| crystal | symmetry | system | theory | result |
|---|---|---|---|---|
| intermetallic Nb2Os3Sn2 | R3m | - | PET-OMat-S (machine-learned potential) | Voigt–Reuss–Hill shear modulus 82.80 GPa; isotropic Young's modulus in the Voigt–Reuss–Hill (VRH) scheme 219.1 GPa; elastic stiffness coefficient c11 324.1 GPa; elastic stiffness coefficient c12 157.1 GPa; elastic stiffness coefficient c13 144.5 GPa; elastic stiffness coefficient c33 318.1 GPa |
| RbMgNaTe2 | I-4m2 | - | GGA-PBEsol | Voigt–Reuss–Hill shear modulus 7.38 GPa; isotropic Young's modulus in the Voigt–Reuss–Hill (VRH) scheme 19.39 GPa; elastic stiffness coefficient c11 36.90 GPa; elastic stiffness coefficient c12 9.50 GPa; elastic stiffness coefficient c13 8.88 GPa |
| Mg3Y3CuSi2 (magnesium yttrium copper silicide) | P-62m | - | PET-MAD-S 1.6 (machine-learned potential) | Voigt–Reuss–Hill shear modulus 49.92 GPa; isotropic Young's modulus in the Voigt–Reuss–Hill (VRH) scheme 119.5 GPa; elastic stiffness coefficient c11 123.5 GPa; elastic stiffness coefficient c12 21.71 GPa; elastic stiffness coefficient c13 48.92 GPa; elastic stiffness coefficient c33 106.8 GPa |
| intermetallic Y2Pd6In | P-3m1 | - | r²SCAN | Voigt–Reuss–Hill shear modulus 21.04 GPa; isotropic Young's modulus in the Voigt–Reuss–Hill (VRH) scheme 59.70 GPa; elastic stiffness coefficient c11 185.7 GPa; elastic stiffness coefficient c12 88.89 GPa; elastic stiffness coefficient c13 102.6 GPa; elastic stiffness coefficient c33 146.3 GPa |
| PbSi4O9 | C2 | - | r²SCAN | Voigt–Reuss–Hill shear modulus 80.40 GPa; isotropic Young's modulus in the Voigt–Reuss–Hill (VRH) scheme 204.6 GPa; VRH Poisson's ratio 0.272; longitudinal sound velocity vl (polycrystalline) 7.209 km s⁻¹; vt (polycrystal) 4.033 km s⁻¹ |
| MnFeGe2 (manganese iron germanide) | P4/mmm | at the lattice parameters of MnFeSi2 | PET-OMat-S (machine-learned potential) | Voigt–Reuss–Hill shear modulus 116.6 GPa; isotropic Young's modulus in the Voigt–Reuss–Hill (VRH) scheme 311.8 GPa; elastic stiffness coefficient c11 473.1 GPa; elastic stiffness coefficient c12 230.3 GPa; elastic stiffness coefficient c13 245.5 GPa; elastic stiffness coefficient c33 469.5 GPa |
| intermetallic Co5PdNi2 | R3m | - | EAM (force field) | Voigt–Reuss–Hill shear modulus 61.34 GPa; isotropic Young's modulus in the Voigt–Reuss–Hill (VRH) scheme 164.7 GPa; elastic stiffness coefficient c11 278.0 GPa; elastic stiffness coefficient c12 131.4 GPa; elastic stiffness coefficient c13 111.9 GPa; elastic stiffness coefficient c33 300.2 GPa |
| Cd4SnSTe4 | R-3m | - | PET-OMAD-S (machine-learned potential) | Voigt–Reuss–Hill shear modulus 22.75 GPa; isotropic Young's modulus in the Voigt–Reuss–Hill (VRH) scheme 59.93 GPa; elastic stiffness coefficient c11 83.31 GPa; elastic stiffness coefficient c12 39.00 GPa; elastic stiffness coefficient c13 42.16 GPa; elastic stiffness coefficient c33 79.06 GPa |
| Y4P3Bi | Pm-3m | - | vdW-DF2 | Voigt–Reuss–Hill shear modulus 48.39 GPa; isotropic Young's modulus in the Voigt–Reuss–Hill (VRH) scheme 118.0 GPa; elastic stiffness coefficient c11 158.3 GPa; elastic stiffness coefficient c12 25.93 GPa; elastic stiffness coefficient c44 39.17 GPa; VRH Poisson's ratio 0.219 |
| Zr4MnPdP2 | Pm | - | PET-OMat-S (machine-learned potential) | Voigt–Reuss–Hill shear modulus 49.52 GPa; isotropic Young's modulus in the Voigt–Reuss–Hill (VRH) scheme 132.4 GPa; VRH Poisson's ratio 0.337; longitudinal sound velocity vl (polycrystalline) 5.392 km s⁻¹; vt (polycrystal) 2.676 km s⁻¹; Debye characteristic temperature from elastic data 343.4 K |
| KIrSe2 (potassium iridium selenide) | P-3m1 | at the lattice parameters of KIrS2 | r²SCAN | Voigt–Reuss–Hill shear modulus 45.32 GPa; isotropic Young's modulus in the Voigt–Reuss–Hill (VRH) scheme 120.1 GPa; elastic stiffness coefficient c11 182.6 GPa; elastic stiffness coefficient c12 101.8 GPa; elastic stiffness coefficient c13 80.90 GPa |
| LaLuP2 (lanthanum lutetium phosphide) | Imma | - | MACE-MPA-0 (machine-learned potential) | Voigt–Reuss–Hill shear modulus 54.05 GPa; isotropic Young's modulus in the Voigt–Reuss–Hill (VRH) scheme 132.2 GPa; maximum zone-centre vibrational frequency of the computational cell 315.2 cm⁻¹; energy relative to the R-3m ordering 41.09 meV/atom; VRH Poisson's ratio 0.223; longitudinal sound velocity vl (polycrystalline) 4.857 km s⁻¹ |
| Hf5VC6 (hafnium vanadium carbide) | C2/m | - | PET-OMAD-S (machine-learned potential) | Voigt–Reuss–Hill shear modulus 166.6 GPa; isotropic Young's modulus in the Voigt–Reuss–Hill (VRH) scheme 405.0 GPa; VRH Poisson's ratio 0.216; longitudinal sound velocity vl (polycrystalline) 6.173 km s⁻¹; vt (polycrystal) 3.716 km s⁻¹; Debye characteristic temperature from elastic data 539.7 K |
| intermetallic Pd5Bi | Cmme | - | MACE-MPA-0 (machine-learned potential) | Voigt–Reuss–Hill shear modulus 34.98 GPa; isotropic Young's modulus in the Voigt–Reuss–Hill (VRH) scheme 96.81 GPa; VRH Poisson's ratio 0.384; longitudinal sound velocity vl (polycrystalline) 3.906 km s⁻¹; vt (polycrystal) 1.697 km s⁻¹; Debye characteristic temperature from elastic data 222.4 K |
| Co3CuAl4 | P4/mmm | - | MACE-MPA-0 (machine-learned potential) | Voigt–Reuss–Hill shear modulus 88.69 GPa; isotropic Young's modulus in the Voigt–Reuss–Hill (VRH) scheme 227.1 GPa; elastic stiffness coefficient c11 262.2 GPa; elastic stiffness coefficient c12 124.0 GPa; elastic stiffness coefficient c13 137.9 GPa; elastic stiffness coefficient c33 227.0 GPa |
| Sc3In3HfSe8 | R-3m | - | GGA-PBEsol | Voigt–Reuss–Hill shear modulus 27.89 GPa; isotropic Young's modulus in the Voigt–Reuss–Hill (VRH) scheme 67.55 GPa; elastic stiffness coefficient c11 84.44 GPa; elastic stiffness coefficient c12 20.15 GPa; elastic stiffness coefficient c13 19.26 GPa; elastic stiffness coefficient c33 66.79 GPa |